[r2SCAN+rVV10] TlInZrCl6 in P-31c: E_f = -1.7 eV atom⁻¹